First-principles data

rev-vdW-DF2 gives the band of the antisymmetric stretch of H bonded to Ru and Si (one mode per cell) at the reacting site after the step Si-H* + Ru(EtCp)(dmpd) → Si-Ru(EtCp)* + Hdmpd (dmpd = 2,4-dimethylpentadienyl) on Si(100)-(2×1)-H phase with all dimers doubly occupied as H–Si–Si–H (1.2 nm² cell) (remark: not checked against measurements; the product may have lower forms) an infrared intensity (per cell, field normal to the surface) of 1.9 km/mol.
DFT (PBEsol) predicts that the band of the symmetric N-C stretch of CH3 bonded to N (mixed with the torsion of OH bonded to Si; the lower in wavenumber of 2 such; one mode per cell) at the reacting site after the step O-SiMe3* + SiH(NMe2)3 → O-SiH(NMe2)2* + SiMe3(NMe2) (earlier: SiMe3(NMe2) binds at O-H and loses NMe2 as HNMe2) on α-cristobalite SiO2(101) slab bearing 4.9 single silanols (≡Si-OH) per square nanometer of surface (1.6 nm² cell) (remark: not checked against measurements; the product may have lower forms; rough, from few k-points) has an infrared intensity (per cell, summed over both in-plane directions) of 26 km/mol.
rev-vdW-DF2 predicts that the band of the Hf-Cl stretch of Cl bonded to Hf (mixed with the motion of the slab's own bonds; 2 modes per cell) at the reacting site before the step HfCl3* → HfCl2* + Cl* (earlier: HfCl4 dissociates at its bond to Cl) on bare α-Al2O3(0001) (1.4 nm² cell) (remark: not checked against measurements; other bonds also changed, which the equation doesn't show; less sure, as it couples to atoms that were held) has an infrared intensity (per cell, field normal to the surface) of 26 km/mol.
DFT (PBEsol) gives the band of the Zr-O stretch of O bonded to two Zn and Zr (one mode per cell) at the reacting site before the step O-ZrCl3* + H2O → O-ZrCl2(OH)* + HCl (earlier: ZrCl4 binds at O-H and loses Cl as HCl) on amorphous InGaZnO4 with 6.9 OH/nm² (1.2 nm² cell) (remark: not checked against measurements; one small patch, and a learned potential made the glass; other bonds also changed, which the equation doesn't show) an infrared intensity (per cell, field normal to the surface) of 91 km/mol.
r2SCAN+rVV10 gives the band of the bend of CH bonded to two C and two Mo (mixed with the C-C stretch of CH bonded to two C and two Mo; C-C stretch of CH bonded to two C and Mo; the 5th highest in wavenumber of 7 such; one mode per cell) at the reacting site before the step C5H5* → C5H4* + H* (earlier: Cp is adsorbed alone) on Mo(110) with no preadsorbed species (1.1 nm² cell) (remark: not checked against measurements) an infrared intensity (per cell, field normal to the surface) of 3.8 km/mol.
DFT (PBEsol) predicts that the band of the Si-N stretch of NH2 bonded to Si (2 modes per cell) at the reacting site before the step N-HfCl(NH2)2* + NH3 → N-Hf(NH2)3* + HCl (earlier: HfCl4 binds at N-H and loses Cl as HCl, then NH3 replaces the grafted group's Cl with NH2, releasing HCl (twice)) on β-Si3N4(0001) functionalized with NH2 at 6.0/nm² and NH at 6.0/nm² (1.5 nm² cell) (remark: not checked against measurements; less sure, as it couples to atoms that were held; rough, from few k-points) has an infrared intensity (per cell, summed over both in-plane directions) of 71 km/mol.